* WMo2 (space group P-1): LDA DOS within ~0.2 eV of EF 0.584 states/eV per atom
* PNO (space group Cc): r²SCAN average volume per atom 13 Å^3/atom
* Nb2Ti4Mo3 (space group P-3m1): SevenNet-0 (machine-learned potential) (remark: doubtful: it relaxed to a cell whose proportions differ from the given one's by over 8%; without LO-TO splitting) highest phonon wavenumber at q = 0 (without LO–TO splitting) 211 cm-1
* Y2ScZn6Al6 (space group Fmmm): PET-OMat-S (machine-learned potential) bulk modulus K 80 GPa